Simulation summary

an individual Si atom on a defect-free, free-standing trigonal prismatic (1H) WSe₂ monolayer was studied in HSE06-D3(BJ) on r²SCAN+rVV10 geometries (remark: r2SCAN+rVV10 missed the one such barrier measured; bonds of the sheet break open; new bonds form within the sheet; a trap on the path costs more to leave; the atom probably desorbs more easily than it passes; assumes that the spin changes freely; partly strain, at r2SCAN+rVV10's lattice constant), where its permeation barrier across the sheet relative to the landing site equals 1.18 eV.

The etch step (*Si)3Si(OH) + HBr(g) → (*Si)2SiBr(OH) + *SiH (HBr breaking the Si-Si back bond) on fully OH-capped Si(111) (1:1 ratio of OH to top-layer Si) (1.15 nm² cell) was studied in r²SCAN+rVV10 (remark: its k-points omit Γ, so the gap may be too wide), where its highest occupied level of the slab relative to the vacuum level before reaction equals -4.56 eV, its E_LUMO − E_vac of the slab before reaction equals -3.26 eV, its highest occupied eigenvalue of the reacted slab, referenced to the vacuum level, with no gas-phase products present equals -4.94 eV and its lowest unoccupied energy level of the slab relative to vacuum after the reaction step and removal of any gaseous product equals -3.56 eV.

Within r²SCAN on r²SCAN+rVV10 geometries, a surface Ti atom (bonded to H and 8 Si; level with the adsorbate-free surface's top heavy atom) beside intact adsorbed SiH(NMe2)3 on bare (001) surface of C54-TiSi₂ (coverage 0.64 per nm²) (remark: the thin slab distorts; the surface is metastable, as it has a lower form) is found to have a ground-state Bader charge of Ti of 1.24 e and a QTAIM charge of Ti in the presence of the core hole, including the hole's charge of 0.84 e.

Within PBEsol at r²SCAN's lattice, the Si(La)–V(O) center in hexagonal lanthanum oxide (space group P3̄m1) (charge +2, at a 6-fold site of O, C1 but nearly Cs symmetry, local vibrational mode: the highest of 4) (remark: its lab check passed, but had no case like this) is found to have a harmonic vibrational wavenumber of 832 cm^-1.

Within LC-ωPBE-D3(BJ)/SMD//B3LYP-D4, the oxidative reaction between the HO₂⁻ ion and the Si–H bond of Si(SiH₃)₃–H (a molecular model of silicon) in aqueous medium (no further explicit waters, etchant at 1 mol/L, multistep oxidation) (remark: this method missed its lab check; with so few waters the separated reactants lie too high, so the etchant seems too reactive) is found to have a ΔGRC relative to isolated reactants (T = 25 °C) of 26.6 kJ mol⁻¹, a ΔG of the adduct intermediate with respect to the separate reactants at 25 °C of 5.1 kJ mol⁻¹, a G_rel of TS2 (H–O formation, Si–H and O–O scission, 25 °C, zero at isolated reactants) of 94.0 kJ mol⁻¹ and a Gibbs energy ΔG of the post-reactive complex relative to the reactants at infinite separation (25 °C) of -416.7 kJ mol⁻¹.

Se dopant at an Ge lattice site, 1/2⟨110⟩{001} Lomer edge dislocation, in Ge (germanium) (space group Fd3̄m) (Burgers vector 1/2⟨110⟩, line along ⟨110⟩, glide plane (001), core structure: 5/7 ring, one defect per 16.1 Å of line) was studied in DFT (r2SCAN) (remark: this method missed its lab check in Si; may be much too strong, as the cell's other dislocations add to the shear; the clean dislocation would itself be charged; the crystal between the cell's cores is strongly sheared), where its defect–dislocation interaction energy at defect charge q = +2, with attraction counted as positive equals 0.67 eV.

acetylacetone (enol) adsorbed on bare amorphous Al2O3 (coverage 0.90 per nm², reacted: split into C5H7O2 (on Al) and H (on O), 1 O-H bond opened) was studied in rev-vdW-DF2//r²SCAN+rVV10 (remark: not checked against measurements; one small patch, and a learned potential made the glass; other products may be lower), where its reactive adsorption energy from the gas (negative if exothermic) equals -2.81 eV.

Within harmonic transition-state theory on RPBE//rev-vdW-DF2, the surface reaction WCl₅(ads) + AlH₃(ads) → AlH₃Cl(ads) + WCl₄(ads) on W(110) (remark: close to its periodic image, so may depend on the cell's size; only an estimate, as no saddle converged) is found to have a log10 k_fwd (s⁻¹ per site, unit coverages) at 200 °C of 10.2, a log10 k_fwd (s⁻¹ per site, unit coverages) at 300 °C of 10.5, a log10 k_fwd (s⁻¹ per site, unit coverages) at 400 °C of 10.7 and a common logarithm of the rate constant of the back reaction in s⁻¹ per site, at 300 °C and unit coverages of 2.1.

breakdown of SiH(CH₃)₃* into SiH(CH₃)₂* and CH₃* on an Mo(110) surface carrying a preadsorbed Cl layer of 8.0 atoms per nm² (1.12 nm² cell) was studied in harmonic transition-state theory on RPBE//rev-vdW-DF2 (remark: the barrier may be too high, as the path starts above the reactants' lowest state; the layer rearranges into a higher form than its reference, and a lower one may exist; may be too fast, as any rise to the separated fragments isn't counted), where its common logarithm of the reaction probability per surface collision from the gas phase at 300 °C, layer blocking not included equals -40.7.

Within r²SCAN+rVV10 on rescaled r²SCAN geometries, interstitial F in TaB2 (space group P6/mmm) (most stable site, F next to 1 B, F taken from HF with release of H2) (remark: not checked against measurements; the real crystal is probably full of vacancies, unlike this ideal one) is found to have an E_sol (no ZPE) of 6.01 eV and a heat of solution with the ZPE correction calculated in r2SCAN of 5.98 eV.

Within r²SCAN+rVV10, the band of the umbrella of CH3 bonded to Si (5 modes per cell) at the reacting site after the step O-H* + SiMe3(NMe2) → O-SiMe3* + HNMe2 on (101)-oriented α-cristobalite SiO₂ with 2.4 O–TMS and 2.4 OH surface groups per 100 Å² (1.6 nm² cell) (remark: such values missed their lab check in r2SCAN+rVV10; one of several forms of this termination; the product may have lower forms) is found to have a ν̃_harm of the band's lowest-wavenumber component of 1257 cm^-1 and a harmonic vibrational frequency of the band's highest mode of 1272 cm^-1.

The Ge(Ga)–Fᵢ center in hexagonal gallium nitride (charge 0, Cs symmetry, local vibrational mode: the 5th highest of 8 found about its light atoms, mostly of atoms other than the defect's F, in a phonon gap) was studied in DFT (r2SCAN) (remark: its lab check passed, but had no case like this; further local modes may be missing), where its harmonic vibrational wavenumber equals 517 cm^-1.

Within r²SCAN+rVV10, a vacuum-separated HfO₂ (201) slab containing 8 cation planes and constructed from the antipolar orthorhombic structure (space group Pbca) (indexed on a 10.0 × 5.2 × 5.0 Å cell, with 6 H2O taken up on each face per 74 Å² cell) (remark: not checked against measurements; some molecules are loosely bound and turn easily; sensitive to the arrangement of H) is found to have an absolute electrostatic potential energy difference between the vacuum regions on either side of the slab of 0.00 eV and a change in ionization potential relative to the bare film (from the bulk VBM, averaged over both surfaces) of 0.26 eV.

A Zn atom (neighbours O at 2.01, 2.02, 2.03, 2.08 and 2.44 Å; nearest metal Zn at 2.79 Å) in a-InGaZnO (In:Ga:Zn = 10:1:1) (defect-free, quenched sample 6) was studied in HSE06 ΔSCF on r²SCAN geometries (remark: not checked against measurements; a learned potential made the glass), where its Zn 2p BE shift vs. mean Zn BE of the defect-free film equals 0.06 eV.

Within binary-encounter-Bethe (BEB) theory on G0W0 levels//ωB97X-D3(BJ), gaseous SbHMe2 (name: hydridodimethylantimony) (remark: this method missed its lab check) is found to have a maximum total ionisation cross section by electron impact of 12.0 Å².

Within DFT (r2SCAN), IrO₂ (iridium oxide) (space group P4₂/mnm) (rutile-type structure, in shear on (001) along [010], other stresses relaxed) (remark: not checked against measurements; run without spin, though a magnetic state lies lower at the highest stress) is found to have an engineering shear strain γ at the ideal shear strength of 35 %.

Within optB88-vdW//rev-vdW-DF2, the reaction Ru(EtCp)(dmpd)* → Ru(EtCp)* + dmpd* on Ru(10-15) precovered with 1.2 dmpd per nm² (1.69 nm² cell, dmpd: 2,4-dimethylpentadienyl) (remark: the same calculation in rev-vdW-DF2 missed its lab check on clean surfaces' barriers; the clean surface was searched harder than the layer) is found to have a transition-state energy relative to that on the clean surface, both referenced to the gas phase of 2.05 eV.

The reaction Si-O + HBr → Si-Br + H-O of one molecule with one Si-O bond in amorphous SiOCN with 11% H (modelled as Si40O40N18C10H14) (at one 1.63 Å bond picked for a low transition state, with the attacked Si bonded to 4 O, and the leaving O to 2 Si at an angle of 144° to the bond) was studied in r²SCAN on r²SCAN+rVV10 geometries (remark: the same calculation in r2SCAN+rVV10 missed its lab check on reaction energies; the glass is a bond-switching model), where its ΔE_rxn (vs. free molecule + empty glass, negative = favourable) equals 0.16 eV.

The etch step *TiF + HF(g) → *TiF-F + H (on 1 O) (HF splitting its H-F bond; once the site has reacted with 1 HF) on bare rutile TiO2(110) (1.15 nm² cell) was studied in r²SCAN+rVV10 (remark: sensitive to the slab's thickness), where its zero-point vibrational energy correction to the barrier from the adsorbed state equals 0.00 eV, its ZPVE correction to the saddle-point energy relative to isolated reactants equals 0.07 eV, its ΔZPE of adsorption before reaction equals 0.08 eV and its zero-point energy correction to the reaction energy, from separated reactants to product equals 0.11 eV.

Within r²SCAN+rVV10, the reaction SiH3CH3(g) → SiH2CH3* + H* (dissociative adsorption; SiH2CH3 goes to the Ge atom and H to the Sn atom) at the two atoms of one dimer (bare Ge and bare Sn) on otherwise H-passivated Ge(001)-2×1 surface (2.56 nm² cell) is found to have a zero-point correction to Ea from the adsorbed state of -0.06 eV, a ΔE_ZPE of the TS with respect to the separated reactants of -0.04 eV, a zero-point correction to E_ads before reaction of 0.02 eV and a zero-point energy correction to the reaction energy from the separated reactants to the product of 0.00 eV.

the reaction HfF3* → HfF2* + F* on Hf/N-terminated HfN(100) was studied in rev-vdW-DF2 (remark: this method missed its lab check), where its transition-state energy relative to the adsorbed reactant equals 1.02 eV.

the gas-phase dissociation Fe(CO)4(PMe3)⁻ (in loosely held pieces) → Fe(CO)4⁻ + PMe3 was studied in ωB97M-V//ωB97X-D3(BJ) (remark: not checked against measurements; the double hybrid and the other functionals disagree), where its dissociation energy at 0 K equals 0.29 eV.

the splitting of surface-bound SiH₂Cl₂ into adsorbed SiHCl₂ and one hydrogen adatom on the silicon-terminated (101̄2) face of NbSi₂ precovered with 6.5 bromine atoms per square nanometer (1.53 nm² cell) was studied in RPBE//rev-vdW-DF2 (remark: the surface itself rearranges; an adsorbed state may be short-lived; the layer rearranges into a higher form than its reference, and a lower one may exist; the reactant is unbound in this method, so this means little), where its transition-state energy relative to the adsorbed reactant equals 1.94 eV.

Within LDA on PBEsol geometries, Pt randomly substituted for Ir in Ir (iridium) (space group Fm3̄m) (5.8 per 100 lattice sites) is found to have a density of states at the Fermi level of 0.90 states/(eV atom).